First-principles data

β-Si3N4(0001) with 6.0 OH/nm² and 6.0 NH/nm², dicarbonyl(methylcyclopentadienyl)(nitrosyl)molybdenum adsorbed, 1.50 nm² surface unit cell, gas-phase pressure of 10 Pa by transition-state theory on optB88-vdW//r2SCAN+rVV10 (remark: not checked against measurements; the slab has a lower form) → log10 of the equilibrium fractional coverage by the intact molecule, ignoring reactions (250 °C) -6.1
amorphous SiO2 with 4.1×10¹⁴ OH/cm², bis(ethylcyclopentadienyl)ruthenium adsorbed on a full inhibitor layer of butyl(dimethylamino)dimethylsilane (bound by SiMe2(nBu)(NMe2) + H* → SiC6H15* + C2H7N; 2.1 per nm²), less one molecule per cell,, 1.45 nm² surface unit cell, gas-phase pressure of 10 Pa by transition-state theory on ωB97M-V//r2SCAN+rVV10 (remark: not checked against measurements; one patch of a glass that a learned potential made; the slab has a lower form; with estimated vibrations) → log10 of the equilibrium fractional coverage by the intact molecule, ignoring reactions (250 °C) -3.3
bare (0001) face of ruthenium, bis(diethylamino)silane adsorbed on a full inhibitor layer of (dimethylamino)trimethylsilane (bound by SiMe3(NMe2) → SiC5H14N* + ½ H2; 1.9 per nm²), less one molecule per cell,, 1.57 nm² surface unit cell, gas-phase pressure of 10 Pa by transition-state theory on optB88-vdW//r2SCAN+rVV10 (remark: not checked against measurements; the inhibitors move aside, over an unknown barrier; with estimated vibrations) → log10 of the equilibrium fractional coverage by the intact molecule, ignoring reactions (250 °C) 0.0
bare (110) face of tungsten, H2 adsorbed on a full inhibitor layer of acetylacetone (enol) (bound by Hacac → C5H7O2* + ½ H2; 2.7 per nm²), 1.48 nm² surface unit cell, gas-phase pressure of 10 Pa by transition-state theory on r2SCAN+rVV10 (remark: this method missed its lab check on layers' densities and losses) → log10 of the equilibrium fractional coverage by the intact molecule, ignoring reactions (250 °C) -7.6